{"compound": "P63/mmc Zr(10-11) on Pnma SrIn2O4(100)", "method": "r2SCAN+rVV10 with HSE06 band edges", "remark": "this method failed a lab check: a barrier's change between two metals on one substrate", "Schottky barrier Φn [eV]": -0.35, "Schottky barrier Φp [eV]": 3.84}
{"compound": "WB(001)/Cu3AsS4(110)", "method": "r2SCAN+rVV10", "remark": "this method failed a lab check: work of separation", "work of interfacial separation [J m⁻²]": 1.61}